Calculated properties

La$_{8}$Ir$_{3}$Te$_{4}$S in R-3m, #166 by r²SCAN+rVV10 → intensity reflection coefficient at 450 nm 44 %, intensity reflection coefficient at 550 nm 36 %, intensity reflection coefficient at 633 nm 30 %, intensity reflection coefficient at 650 nm 29 %
Mn2Al in I4/mmm by r²SCAN → intensity reflection coefficient at 450 nm 46 %, intensity reflection coefficient at 550 nm 49 %, intensity reflection coefficient at 633 nm 52 %, intensity reflection coefficient at 650 nm 53 %
TmH2 in Fm-3m by r²SCAN → intensity reflection coefficient at 450 nm 27 %, intensity reflection coefficient at 550 nm 15 %, intensity reflection coefficient at 633 nm 1 %, intensity reflection coefficient at 650 nm 1 %
W2TeSe3 in Pm by r²SCAN+rVV10 → intensity reflection coefficient at 450 nm 37 %, intensity reflection coefficient at 550 nm 32 %, intensity reflection coefficient at 633 nm 34 %, intensity reflection coefficient at 650 nm 35 %
SrIn$_{6}$Sn$_{2}$ in P-3m1, #164 by r²SCAN → intensity reflection coefficient at 450 nm 81 %, intensity reflection coefficient at 550 nm 83 %, intensity reflection coefficient at 633 nm 82 %, intensity reflection coefficient at 650 nm 82 %
Pd$_{3}$Tl$_{2}$S$_{2}$ in R-3m, #166 by r²SCAN → intensity reflection coefficient at 450 nm 39 %, intensity reflection coefficient at 550 nm 36 %, intensity reflection coefficient at 633 nm 46 %, intensity reflection coefficient at 650 nm 47 %
BaZn$_{3}$Sb$_{3}$ in R-3, #148 by r²SCAN+rVV10 → intensity reflection coefficient at 450 nm 37 %, intensity reflection coefficient at 550 nm 36 %, intensity reflection coefficient at 633 nm 32 %, intensity reflection coefficient at 650 nm 32 %
Sc3Ir2PdSn3 in P-62m by r²SCAN → intensity reflection coefficient at 450 nm 47 %, intensity reflection coefficient at 550 nm 47 %, intensity reflection coefficient at 633 nm 48 %, intensity reflection coefficient at 650 nm 49 %
AgGa$_{7}$ in Fm-3m, #225 by r²SCAN → intensity reflection coefficient at 450 nm 91 %, intensity reflection coefficient at 550 nm 91 %, intensity reflection coefficient at 633 nm 90 %, intensity reflection coefficient at 650 nm 90 %
Sc$_{6}$Sn$_{2}$Sb in P-62m, #189 by r²SCAN → intensity reflection coefficient at 450 nm 44 %, intensity reflection coefficient at 550 nm 43 %, intensity reflection coefficient at 633 nm 47 %, intensity reflection coefficient at 650 nm 47 %
Sn$_{6}$As$_{2}$Se$_{3}$S in C2/m, #12 by r²SCAN+rVV10 → intensity reflection coefficient at 450 nm 67 %, intensity reflection coefficient at 550 nm 69 %, intensity reflection coefficient at 633 nm 64 %, intensity reflection coefficient at 650 nm 63 %
IrCuAg in P4/nmm, #129 by r²SCAN → intensity reflection coefficient at 450 nm 64 %, intensity reflection coefficient at 550 nm 68 %, intensity reflection coefficient at 633 nm 70 %, intensity reflection coefficient at 650 nm 71 %
NbNiCuIn in F-43m by r²SCAN → intensity reflection coefficient at 450 nm 48 %, intensity reflection coefficient at 550 nm 52 %, intensity reflection coefficient at 633 nm 49 %, intensity reflection coefficient at 650 nm 48 %
Zr$_{4}$IrGa in I422, #97 by r²SCAN → intensity reflection coefficient at 450 nm 54 %, intensity reflection coefficient at 550 nm 55 %, intensity reflection coefficient at 633 nm 59 %, intensity reflection coefficient at 650 nm 60 %
SrMg3Ir2 in P6/mmm by r²SCAN → intensity reflection coefficient at 450 nm 51 %, intensity reflection coefficient at 550 nm 54 %, intensity reflection coefficient at 633 nm 52 %, intensity reflection coefficient at 650 nm 52 %
Sc$_{8}$P$_{3}$NSe$_{4}$ in R-3m, #166 by r²SCAN → intensity reflection coefficient at 450 nm 31 %, intensity reflection coefficient at 550 nm 29 %, intensity reflection coefficient at 633 nm 28 %, intensity reflection coefficient at 650 nm 27 %
Hf$_{2}$CrIn in P4/mmm, #123 by r²SCAN → intensity reflection coefficient at 450 nm 58 %, intensity reflection coefficient at 550 nm 50 %, intensity reflection coefficient at 633 nm 52 %, intensity reflection coefficient at 650 nm 52 %
Mg$_{2}$Pt$_{2}$Zn in Immm, #71 by r²SCAN → intensity reflection coefficient at 450 nm 47 %, intensity reflection coefficient at 550 nm 45 %, intensity reflection coefficient at 633 nm 47 %, intensity reflection coefficient at 650 nm 49 %
Ag$_{5}$ZnGa$_{8}$ in I-4, #82 by r²SCAN → intensity reflection coefficient at 450 nm 78 %, intensity reflection coefficient at 550 nm 80 %, intensity reflection coefficient at 633 nm 80 %, intensity reflection coefficient at 650 nm 81 %
Ba$_{3}$Ga$_{2}$ in C2/c, #15 by r²SCAN → intensity reflection coefficient at 450 nm 44 %, intensity reflection coefficient at 550 nm 47 %, intensity reflection coefficient at 633 nm 49 %, intensity reflection coefficient at 650 nm 49 %
Sr$_{3}$Pt$_{4}$Al$_{4}$ in I-43m, #217 by r²SCAN → intensity reflection coefficient at 450 nm 43 %, intensity reflection coefficient at 550 nm 63 %, intensity reflection coefficient at 633 nm 56 %, intensity reflection coefficient at 650 nm 54 %
ScZr$_{2}$Si$_{2}$ in P4/mbm, #127 by r²SCAN → intensity reflection coefficient at 450 nm 45 %, intensity reflection coefficient at 550 nm 49 %, intensity reflection coefficient at 633 nm 51 %, intensity reflection coefficient at 650 nm 51 %
BaSrZnGa in F-43m, #216 by r²SCAN → intensity reflection coefficient at 450 nm 66 %, intensity reflection coefficient at 550 nm 65 %, intensity reflection coefficient at 633 nm 61 %, intensity reflection coefficient at 650 nm 61 %
AuGe$_{2}$Se$_{2}$ in C2/m, #12 by r²SCAN+rVV10 → intensity reflection coefficient at 450 nm 41 %, intensity reflection coefficient at 550 nm 41 %, intensity reflection coefficient at 633 nm 45 %, intensity reflection coefficient at 650 nm 45 %